Simulation summary

We ran DFT (LDA) on a two-dimensional crystal of Bi$_2$GeTe$_4$ (#166) (thickness 1 layer) and found that its electron affinity is 4.4 eV.
We ran r2SCAN+rVV10 on the MoSi$_4$W(010) surface (#65) (7.8 Å thick film) and found that its workfunction is 4.6 eV.
When the Mg$_4$O$_5$Zn(100) surface (#12) (8.6 Å thick film) is calculated with DFT-r2SCAN, the theoretical band gap is 0.5 eV.
When N$_5$Sc$_3$Y$_2$ (#71) is calculated with DFT-PBE, the G$_{VRH}$ is 133.3 GPa and the isotropic Young's modulus in the Voigt–Reuss–Hill (VRH) scheme is 320.0 GPa.
When a neutral Hg vacancy (site 3 of 3) in HgS (P63mc) (36-atom cell) is calculated with PBE+D4 (remark: doubtful), the total spin moment m$_s$ of the cell is 0.002 Bohr magnetons.
When the AuGaLi$_2$(110) surface (#216) (6.5 Å thick film) is calculated with r2SCAN+SOC, the density of electronic states g(E) within roughly 0.2 eV on either side of the Fermi level is 0.387 states/eV per atom.
When Cd$_3$MgO$_4$ (#215) is calculated with DFT-PBEsol, the atomic volume is 15 A^3/atom.
When GaInSb$_2$ (#156) is calculated with DFT-PBEsol, the lowest zone-centre optic mode frequency (negative when imaginary) is 30.04 cm-1.
When Ga2SSe (P-6m2) is calculated with PBE+D3(BJ), the atomic volume is 23 A^3/atom.
When β-trisilicon tetranitride (#176) is calculated with HSE06@PBE, the theoretical band gap is 5.8 eV. When Si3N4 (amorphous) is measured, the band gap is 5.0 eV (298 K).
We ran PBE+D3(BJ) on the (010) surface of GeSiO4 (Cmmm) (9.2 Å film) and found that its electron affinity is 5.4 eV.
When the (001) surface of AlTaO4 (C2/m) (6.2 Å film) is calculated with PBE0@PBE, the theoretical minimum direct band gap is 7.016 eV.
When a neutral Se interstitial in BiSeI (Pnma) (24-atom cell, from the pure elements) is calculated with PET-MAD-S 1.6+D3(BJ) (machine-learned potential), the formation energy is 1.4 eV.
We ran PBE+D3(BJ) on a two-dimensional crystal of PtS$_2$Se$_2$Sn (#12) (thickness 1 layer) and found that its mean NN distance is 2.471 Å, its thickness t measured between outermost atomic centres is 2.903 Å, its unit-cell edge length a is 3.689 Å and its cell length b is 6.375 Å.
When a two-dimensional crystal of NbSSe (#160) (3L) is calculated with vdW-DF (remark: doubtful), the workfunction is 5.8 eV.
We ran DFT-PBE on the (11-20) surface of GeSnPCl (R3m) (5.9 Å film) and found that its IP is 4.8 eV.
We ran DFT-PBEsol on the MgO$_2$Zn(11$\bar{2}$0) surface (#156) (9.8 Å thick film) and found that its IP is 5.7 eV.
When a neutral titanium self-interstitial (Ti$_{\mathrm{i}}$) in O$_8$Ti$_3$Zr (#21) (36-atom simulation cell) is calculated with DFT-PBE, the largest host-atom relaxation distance is 0.534 Å.
We ran DFT-PBE on the (010) surface of ScAlN2 (Cm) (5.1 Å film) and found that its IP is 4.4 eV.
We ran rev-vdW-DF2 on selenium-site phosphorus (PSe) in MoSSe (#187) (biaxial ε$_∥$ = +2% on (0001), doping level 1/8) and found that its unit-cell edge length a is 3.275 Å, its length of lattice vector c is 12.41 Å, its average bond length at the dopant site (3 nearest neighbors) is 2.401 Å and its relative change in volume per atom is -1.522 %.
We ran PBEsol+D3(BJ) on a neutral tin vacancy defect (VSn) in tetragonal rutile stannic oxide (24-site supercell, μ_O at the O-rich limit) (remark: doubtful: it includes the strain energy of another functional's geometry) and found that its formation energy is 7.1 eV.
We ran DFT-PBEsol on the Al$_3$As$_3$B$_2$P$_2$(11$\bar{2}$0) surface (#160) (7.5 Å thick film) and found that its electron affinity is 4.4 eV.
When the Co$_2$GeSi(001) surface (#4) (9.0 Å thick film) is calculated with DFT-PBE, the workfunction is 4.5 eV.
When cadmium-site indium (InCd) in CdS$_2$Zn (#115) (biaxial ε$_∥$ = -1.5% on (001), doping level 1/8) is calculated with DFT-PBE, the unit-cell edge length a is 3.939 Å, the length of lattice vector c is 5.911 Å, the average bond length at the dopant site (4 nearest neighbors) is 2.570 Å and the relative change in volume per atom is 0.973 %.